First-principles data

We ran B3LYP-D4/C-PCM with 12 explicit outer waters on [Pd(CH2N5)(OH)(H2O)2](aq) (square planar, singlet, ligand bound by 1 ring N; ligand, in any protonation state: 5-aminotetrazolate) and found that its mean bond length from Pd to the ligand's ring N is 1.990 Å, its mean bond length from Pd to hydroxide is 1.996 Å, its mean bond length from Pd to water is 2.082 Å, its number of hydrogen bonds donated to the outer waters is 3 and its number of hydrogen bonds accepted from the outer waters is 6.